Relaxed structures from a DFT study of PH3 adsorbed on Si-terminated hexagonal MoSi2(10-11)

They can include metastable forms and reference structures, such as a clean host or a free molecule. Learned potentials proposed many of the starting structures, and made any amorphous part.

A slab (H3Mo18PSi42), relaxed in rev-vdW-DF2 with the first 27 atoms held:
64
Lattice="10.3614 0 0 -1.1248 10.3002 0 0 0 22.5" pbc="T T F"
Si 4.466 0.665 6
Si 9.451 2.389 6.018
Si 7.545 4.098 6
Si 2.169 5.822 6.018
Si 0.262 7.532 6
Si 5.248 9.255 6.018
Si 1.502 1.751 6.596
Si 4.58 5.184 6.596
Si 7.659 8.617 6.596
Si 7.383 1.099 7.139
Mo 5.476 2.832 7.148
Si 0.1 4.532 7.139
Mo 8.555 6.265 7.148
Si 3.179 7.965 7.139
Mo 1.273 9.699 7.148
Mo 9.818 0.487 7.717
Mo 2.536 3.92 7.717
Mo 5.614 7.354 7.717
Si 3.408 1.566 8.296
Mo 8.417 3.292 8.287
Si 6.487 4.999 8.296
Mo 1.134 6.726 8.287
Si -0.796 8.433 8.296
Mo 4.213 10.159 8.287
Si 0.491 2.657 8.839
Si 3.57 6.09 8.839
Si 6.649 9.524 8.839
Si 1.396 0.371 9.37
Si 6.372 2.098 9.438
Si 4.454 3.806 9.38
Si 9.441 5.531 9.43
Si 7.551 7.236 9.373
Si 2.166 8.969 9.42
Si 8.786 1.471 10.06
Si 1.486 4.916 10.084
Si 4.572 8.338 10.08
Mo 2.357 2.559 10.475
Mo 5.425 5.976 10.485
Mo 8.507 9.42 10.478
Si 4.279 0.834 10.599
Si 7.354 4.268 10.613
Si 0.071 7.695 10.573
Mo 6.709 0.188 11.159
Mo 9.799 3.613 11.169
Mo 2.499 7.064 11.169
Mo 8.348 6.491 11.611
Mo 1.058 9.894 11.602
Mo 5.273 3.05 11.736
Si 0.312 1.254 11.841
Si 6.481 8.147 11.85
Si 3.388 4.728 11.852
Si 7.752 2.353 12.193
Si 0.378 5.859 12.238
Si 3.479 9.258 12.226
Si 3.03 1.671 12.794
Si 1.492 3.502 12.818
Si 6.311 5.286 12.822
Si 4.543 6.92 12.824
Si 9.394 8.601 12.816
Si 8.778 0.012 12.854
P 5.414 2.668 14.181
H 5.327 1.342 14.705
H 6.614 3.048 14.87
H 4.494 3.306 15.061

A slab (H3Mo18PSi42), relaxed in rev-vdW-DF2 with the first 27 atoms held:
64
Lattice="10.3614 0 0 -1.1248 10.3002 0 0 0 22.5" pbc="T T F"
Si 4.466 0.665 6
Si 9.451 2.389 6.018
Si 7.545 4.098 6
Si 2.169 5.822 6.018
Si 0.262 7.532 6
Si 5.248 9.255 6.018
Si 1.502 1.751 6.596
Si 4.58 5.184 6.596
Si 7.659 8.617 6.596
Si 7.383 1.099 7.139
Mo 5.476 2.832 7.148
Si 0.1 4.532 7.139
Mo 8.555 6.265 7.148
Si 3.179 7.965 7.139
Mo 1.273 9.699 7.148
Mo 9.818 0.487 7.717
Mo 2.536 3.92 7.717
Mo 5.614 7.354 7.717
Si 3.408 1.566 8.296
Mo 8.417 3.292 8.287
Si 6.487 4.999 8.296
Mo 1.134 6.726 8.287
Si -0.796 8.433 8.296
Mo 4.213 10.159 8.287
Si 0.491 2.657 8.839
Si 3.57 6.09 8.839
Si 6.649 9.524 8.839
Si 1.392 0.37 9.373
Si 6.363 2.105 9.433
Si 4.469 3.805 9.372
Si 9.441 5.542 9.422
Si 7.546 7.236 9.377
Si 2.161 8.97 9.431
Si 8.785 1.464 10.06
Si 1.487 4.913 10.075
Si 4.567 8.351 10.088
Mo 2.337 2.556 10.484
Mo 5.425 5.992 10.474
Mo 8.497 9.417 10.481
Si 4.274 0.844 10.585
Si 7.347 4.266 10.611
Si 0.073 7.702 10.589
Mo 9.791 3.634 11.139
Mo 6.709 0.191 11.192
Mo 2.504 7.061 11.186
Mo 5.25 3.063 11.602
Mo 8.34 6.476 11.618
Mo 1.052 9.918 11.614
Si 0.297 1.279 11.838
Si 3.381 4.709 11.818
Si 6.481 8.139 11.845
Si 0.385 5.826 12.22
Si 3.454 9.298 12.238
Si 7.646 2.385 12.258
Si 3.226 1.731 12.832
Si 1.474 3.442 12.827
Si 6.247 5.176 12.813
Si 4.556 6.898 12.819
Si 9.396 8.579 12.821
Si 7.668 10.286 12.826
P 8.233 2.744 14.493
H 9.567 2.457 14.884
H 8.092 4.105 14.879
H 7.467 2.094 15.504

A slab (H3Mo18PSi42), relaxed in rev-vdW-DF2 with the first 27 atoms held:
64
Lattice="10.3614 0 0 -1.1248 10.3002 0 0 0 22.5" pbc="T T F"
Si 4.466 0.665 6
Si 9.451 2.389 6.018
Si 7.545 4.098 6
Si 2.169 5.822 6.018
Si 0.262 7.532 6
Si 5.248 9.255 6.018
Si 1.502 1.751 6.596
Si 4.58 5.184 6.596
Si 7.659 8.617 6.596
Si 7.383 1.099 7.139
Mo 5.476 2.832 7.148
Si 0.1 4.532 7.139
Mo 8.555 6.265 7.148
Si 3.179 7.965 7.139
Mo 1.273 9.699 7.148
Mo 9.818 0.487 7.717
Mo 2.536 3.92 7.717
Mo 5.614 7.354 7.717
Si 3.408 1.566 8.296
Mo 8.417 3.292 8.287
Si 6.487 4.999 8.296
Mo 1.134 6.726 8.287
Si -0.796 8.433 8.296
Mo 4.213 10.159 8.287
Si 0.491 2.657 8.839
Si 3.57 6.09 8.839
Si 6.649 9.524 8.839
Si 1.398 0.368 9.371
Si 6.369 2.112 9.418
Si 4.469 3.811 9.378
Si 9.447 5.54 9.425
Si 7.548 7.239 9.372
Si 2.148 8.947 9.449
Si 8.774 1.473 10.064
Si 1.504 4.923 10.082
Si 4.558 8.35 10.111
Mo 2.348 2.558 10.481
Mo 5.405 5.994 10.492
Mo 8.505 9.425 10.469
Si 4.274 0.849 10.56
Si 7.352 4.271 10.575
Si 0.075 7.703 10.623
Mo 6.71 0.209 11.147
Mo 9.782 3.602 11.135
Mo 2.508 7.052 11.394
Mo 5.273 3.042 11.613
Mo 8.339 6.482 11.612
Mo 1.058 9.923 11.623
Si 0.321 1.275 11.838
Si 3.394 4.673 11.826
Si 6.517 8.194 11.841
Si 7.675 2.403 12.215
Si 0.298 5.705 12.198
Si 3.509 9.411 12.243
Si 8.76 0.072 12.827
Si 3.225 1.733 12.826
Si 1.48 3.436 12.846
Si 6.362 5.114 12.82
Si 4.742 6.898 12.849
Si 9.308 8.632 12.813
P 2.063 7.173 13.852
H 0.75 7.505 14.319
H 2.298 5.995 14.621
H 2.781 8.133 14.64
